Calculated properties

cubic Pb<sub>6</sub>HfO<sub>8</sub> [Fm-3m]
functional: hybrid DFT (HSE06)
density ρ: 9.540 g/cm3
average nearest-neighbor distance ⟨d<sub>NN</sub>⟩: 2.353 Å
lattice constant a: 10.26 Å
average distance d<sub>avg</sub> from Pb to the 6 nearest atoms: 2.590 Å

Na2HgSnSe4 [I-4], Ga substituting for Hg, 1 in 4
functional: PBEsol+D3
remark: doubtful: it includes the strain energy of another functional's geometry
substitutional energy: -0.58 eV

trigonal HgZn<sub>2</sub>STe<sub>2</sub> [P3m1], neutral S-on-Te antisite (next to 3 Hg and 1 Zn), 24-atom cell
functional: hybrid DFT (HSE06)
calculated width of the largest electronic gap close to E<sub>F</sub>: 0.655 eV
calculated occupied-unoccupied gap: 0.655 eV

tetragonal CoAl<sub>3</sub> [P4<sub>2</sub>/mnm], neutral Al-site vacancy (2-fold site), 32-atom cell, Al-rich
functional: hybrid DFT (HSE06)
remark: doubtful: it includes the strain energy of another functional's geometry
E<sub>f</sub>: 1.38 eV

monoclinic Ru<sub>2</sub>CoNiGe<sub>4</sub> (010) [Cm], 3.7 Å film
functional: DFT (PBEsol)
surface formation energy: 1.65 J m⁻²

hexagonal Ti<sub>5</sub>Ru (10-10) [P6<sub>3</sub>/mmc], 14.1 Å film
functional: r²SCAN+SOC
mean density of states in a window of roughly ±0.2 eV centred on E<sub>F</sub>: 1.356 states/eV per atom

tetragonal Cs<sub>2</sub>AuMnBr<sub>6</sub> [I4/mmm]
functional: PET-OMat-S (machine-learned potential)
remark: without LO-TO splitting
maximum zone-center phonon frequency (no LO-TO splitting): 272 cm-1

rhombohedral Sc<sub>7</sub>CoCl<sub>12</sub> [R-3], substitutional Zr on the Sc site (next to 5 Cl and 1 Co), 1 in 14
functional: DFT (PBEsol)
net spin magnetic moment per cell: 1 μB
largest local spin magnetic moment μ<sub>spin</sub>: 0.355 μB